With r²SCAN+rVV10, we obtain for Al<sub>2</sub>SiTe [I-42d] a calculated smallest direct band-gap energy E<sub>g</sub>,dir of 1.22 eV.
With r²SCAN+U, we obtain for Bi<sub>2</sub>CoMnO<sub>6</sub> [C2/c] a calculated smallest direct band-gap energy E<sub>g</sub>,dir of 1.42 eV.